Simulation summary

Task: estimate the DFT (r2SCAN) result for Zn₄LaBa₃ (space group P4/mmm, No. 123).
Answer: computed bandgap energy 0.00 eV

Q: What does hybrid DFT (HSE06) give for Mg₂NF (space group Fd-3m, No. 227) (remark: doubtful: it includes the strain energy of another functional's geometry)?
A: The formation enthalpy is -1.80 eV/atom.